Calculated properties

compound  symmetry  functional  remark  formation energy [eV/atom]  measured
Sr2HfZrO6  P4/mmm, tetragonal  SCAN  doubtful: it includes the strain energy of another functional's geometry  -3.68  -
Mg4SSeTe2  P3m1  DFT-PBE  -  -1.06  -
AlB2N3  Cmcm  SevenNet-0 (machine-learned potential)  doubtful: it includes the strain energy of another functional's geometry  -0.97  -
Ga5P4Sb  I-4  DFT-PBEsol  -  -0.32  -
Nb2AgCu  P4mm  DFT-PBE  doubtful: it includes the strain energy of another functional's geometry  0.21  -
WNbCN  R3m, rhombohedral  MACE-MPA-0 (machine-learned potential)  -  -0.44  -
SrInPb  Pnma  r2SCAN+D3(BJ)  doubtful: it includes the strain energy of another functional's geometry  -0.54  -
Hf2GeSiO8  Cmmm, orthorhombic  MACE-MPA-0 (machine-learned potential)  -  -2.89  -
moganite (silicon dioxide)  -  DFT-PBE  -  -2.80  SiO2 (phase not stated): formation enthalpy = -911 kJ/mol (298 K, crystalline)
ScGa2BN4  Pm  SevenNet-0 (machine-learned potential)  -  -0.69  -
GdGa2AlO6  Cm, monoclinic  MACE-MPA-0+D3(BJ) (machine-learned potential)  -  -2.69  -
SnGeSi4  P3m1, trigonal  DFT-r2SCAN  -  0.11  -
delafossite silver cobalt oxide  R-3m, rhombohedral  BLYP  -  -0.85  -
K2NbCl3Br3  R3m, rhombohedral  DFT-PBE  -  -1.49  -
Ge2Al2S5  P-3m1  DFT (LDA)  -  -0.79  -
La2YAlO6  P-6m2, hexagonal  AM05  doubtful: it includes the strain energy of another functional's geometry  -3.39  -
gold monobromide (AuBr)  P63mc, hexagonal  r2SCAN+D3(BJ)  doubtful: it includes the strain energy of another functional's geometry  0.03  AuBr (phase not stated): formation enthalpy = -14 kJ/mol (298 K)
InScO3  P63/mmc, hexagonal  DFT (LDA)  -  -3.01  -
MgZnO2  P4/mmm  DFT-PBE  -  -2.02  -
Mg7La  P4/mmm  SevenNet-l3i5 (machine-learned potential)  -  -0.02  -
Sn4S5Se3  P3m1, trigonal  PBE+D3(BJ)  -  -0.48  -
HfZr2GeO8  Pmm2, orthorhombic  DFT-r2SCAN  doubtful: it includes the strain energy of another functional's geometry  -3.08  -
NbTiSiGe  Pmmm  DFT-r2SCAN  doubtful: it includes the strain energy of another functional's geometry  -0.41  -
Ag2Ga2Se3Te  P3m1  PBEsol+D3(BJ)  doubtful: it includes the strain energy of another functional's geometry  0.07  -
BiAlO3  R3, rhombohedral  DFT-PBE  -  -1.92  -
Zr2FeNi3  R-3m, rhombohedral  DFT-PBEsol  -  -0.37  -
Sc4VN5  R-3m, rhombohedral  DFT-PBE  doubtful: it includes the strain energy of another functional's geometry  -1.79  -
Hf3CN  R-3, rhombohedral  SCAN  doubtful: it includes the strain energy of another functional's geometry  -1.15  -
NbAlC2  P3m1, trigonal  PET-OMat-S (machine-learned potential)  doubtful  0.02  -
MnPtS2  P-3m1, trigonal  SevenNet-l3i5 (machine-learned potential)  not the ground state  -0.23  -
RuNiCu2  R3m  DFT-r2SCAN  doubtful: it includes the strain energy of another functional's geometry  0.15  -
Li3Ge2  P4/mbm, tetragonal  optB88-vdW  doubtful: it includes the strain energy of another functional's geometry  -0.31  -